DFT results

Calculations on Si substituting for C in Zr3AlC2 MAX phase [P63/mmc] (1 in 16) with r²SCAN yield a ΔE_sub of 2.84 eV.
Calculations on a 2D slab of TeSe2 with PBEsol yield an electron affinity (EA) of 5.07 eV.